formula; space group; method; EFG Vzz (Si) [×10²¹ V/m²]; EFG asymmetry parameter η at the Si site
Ca5SiO12P2; P2_12_12_1, No. 19; r2SCAN meta-GGA; 1.29; 0.72